Simulation summary

Ba4PI5 [C2/m]; GGA-PBEsol (remark: doubtful); hole effective mass mh* harmonically averaged over directions: 2.809 mₑ
orthorhombic Zn8S4Se3Te [Pmm2, no. 25], neutral S-on-Se antisite (site 2 of 2), 32-atom supercell; RS-DDH; calculated largest spacing between adjacent energy levels near the Fermi level: 2.043 eV; calculated energy gap between occupied and unoccupied states: 2.043 eV
trigonal Ga2In2PSb3 [P3m1, no. 156], neutral P self-interstitial, vs. pure elements, 32 atoms/cell; r²SCAN (remark: doubtful); formation energy: 2.4 eV
BaIr [P63/mmc]; HSE12s; calculated band-gap energy: 0.0 eV
tetragonal magnesium nickel silicide MgNiSi [P4/nmm, no. 129], (100) facet, 3.8 Å slab; HSE06; density of states within about 0.2 eV of the Fermi energy: 0.471 states/eV per atom
hexagonal SnTi3, Sn-site Al, 1 out of 6; r2SCAN-L; density of states within about 0.4 eV of the Fermi energy: 1.150 states/eV per atom
orthorhombic intermetallic Ir5RhAl6 [Cmmm, no. 65]; SevenNet-0 (machine-learned potential); lowest zone-center optical phonon frequency (negative if imaginary): 52.34 cm^-1
KCuSe [P63/mmc], (11-20) surface, 8.2 Å film; HSE06; average nearest-neighbour interatomic distance: 2.584 angstrom; slab thickness d between the centres of the outermost atoms: 6.739 angstrom; smallest interatomic separation: 2.257 angstrom
orthorhombic yttrium iridium rhodium boride Y2Ir4RhB4 [Fmmm, no. 69], neutral Y vacancy defect, vs. pure elements, 33 atoms/cell; r2SCAN+SOC (remark: doubtful: it includes the strain energy of another functional's geometry); formation energy: 3.2 eV
tetragonal Ca4AsS2Cl [I4/mmm, no. 139], As-site Si, 1 out of 4; GGA-PBEsol; total magnetic moment per cell: 0.949 Bohr magnetons; largest on-site spin moment: 0.388 Bohr magnetons
scandium tin nitride Sc2SnN, (11-20)-oriented slab, ~10 Å thick, indexed on the ordered crystal's axes, outermost Sc replaced by Lu; HSE06; density of states within about 0.2 eV of the Fermi energy: 0.368 states/eV per atom
orthorhombic magnesium lanthanum copper silicide MgLa2Cu4Si3 [C222, no. 21], Si-site Al (5-fold site), 1 out of 9; N12; density of states within about 0.4 eV of the Fermi energy: 0.482 states/eV per atom
orthorhombic copper palladium bismuth selenide CuPdBiSe3 [P212121, no. 19], (010) facet, 7.9 Å slab; HSE12; ionization potential: 5.8 eV
titanium nickel silicide TiNiSi2, (100)-oriented slab, thickness: approx. 11 Å, indexing: ordered cell; r²SCAN; electron work function: 4.5 eV
tetragonal intermetallic Ti3Ru [P4/mmm, no. 123], (110) facet, 8.6 Å slab; HSE03 (remark: doubtful: it includes the strain energy of another functional's geometry); surface energy per unit area: 2.0 J m-2
monoclinic AlGa5N5As [Cm, no. 8], N-site O (site 3 of 5), 1 out of 15; HSE06; substitution energy E_sub: -0.8 eV
monoclinic SnGeSi4N8 [Pm, no. 6], Si-site Al (site 3 of 4), 1 out of 8; mBJ; total magnetic moment per cell: 1 Bohr magnetons; largest on-site spin moment: 0.467 Bohr magnetons
monoclinic GaIn3TeSe3 [Pm, no. 6], free-standing 2D crystal, 1-layer-thick film; MVS (remark: doubtful); ionization potential: 6.2 eV
lanthanum indium antimonide La6In2Sb, (10-10)-oriented slab, thickness: approx. 8 Å, indexing: ordered cell; HSE06; electron work function: 3.1 eV
orthorhombic lithium tin oxide Li4SnO4 [Cmcm, no. 63]; rigid-ion Morse (force field); Hill shear modulus: 36.70 GPa; Young's modulus E in the Hill approximation: 97.67 GPa; maximum zone-centre vibrational frequency of the computational cell: 763.8 cm^-1; ν_VRH: 0.331; longitudinal sound velocity vl (polycrystalline): 6.277 km/s; polycrystalline shear wave velocity: 3.156 km/s
cubic cadmium selenide (CdSe) [Fm-3m, no. 225], Cd-site Y, 1 out of 16; GGA-PBEsol; substitution energy E_sub: -3.8 eV
GaAl3As4 [P3m1], neutral Ga-on-As antisite (site 7 of 8), 64-atom cell, from the pure elements; MACE-MPA-0 (machine-learned potential); formation energy: 2.0 eV
Ti2VMo5N4 [Pmm2], neutral Mo vacancy (site 1 of 5), 24-atom cell; HSEsol; density of states within about 0.4 eV of the Fermi energy: 0.401 states/eV per atom
monoclinic In5As2Sb3 [C2/m, no. 12], (100) facet, 11.9 Å slab; r²SCAN (remark: doubtful: the cells may differ in a second way, such as a distortion that only some of them made, so their differences needn't come from the stated change); density of states within about 0.2 eV of the Fermi energy: 0.316 states/eV per atom